Simulation summary

We ran DFT-HSE06 on the (11-20) surface plane of Ni$_2$CuAl$_2$ in R3m, No. 160 (5.3 Å thick) and found that its calculated VBM–CBM gap is 0.00 eV.

When chalcopyrite AgAlSe2 in I-42d is calculated with DFT-HSE06, the calculated VBM–CBM gap is 2.35 eV. In experiments on it, the band gap is 2.55 eV (chalcopyrite).

When the (100) surface plane of rhodium sesquioxide(II) (3.6 Å thick) is calculated with DFT-r2SCAN, the calculated VBM–CBM gap is 0.43 eV. Measurements on bulk Rh2O3 (corundum, R-3c) find an optical gap of 1.22 eV (298 K, indirect, reflectance).

We ran DFT (LDA) on the (11-20) surface plane of Sc$_4$C$_2$SSe in P-6m2, No. 187 (8.6 Å thick) and found that its calculated VBM–CBM gap is 0.28 eV.

We ran DFT (LDA) on Li2BeGe in F-43m and found that its calculated VBM–CBM gap is 0.26 eV.

When the (001) surface plane of Co$_4$Ni$_5$ in I4/mmm, No. 139 (3.5 Å thick) is calculated with DFT-HSE06, the calculated VBM–CBM gap is 0.00 eV.

When Cs$_2$TlCl$_5$ in I4mm, No. 107 is calculated with DFT-r2SCAN, the calculated VBM–CBM gap is 2.64 eV.

When the (100) surface plane of NbW$_2$ in Cmmm, No. 65 (4.8 Å thick) is calculated with DFT-HSE06, the calculated VBM–CBM gap is 0.00 eV.